DFT results

compound, symmetry, system, theory, result
Mg5Cu4Zn, No. 123, -, MACE-MPA-0 (machine-learned potential), average volume per atom 16.0 Å³ per atom
BeCu2GeSe4, I-42m, -, HSE12, N(E) within ~0.4 eV of EF 0.003 states/eV per atom
Mo2SeTe3, -, ultrathin sheet, LDA, N(E) within ~0.4 eV of EF 0.317 states/eV per atom
HfZrNb2N4, No. 156, -, r²SCAN, lattice parameter along the a axis 3.065 Å; lattice constant c 11.03 Å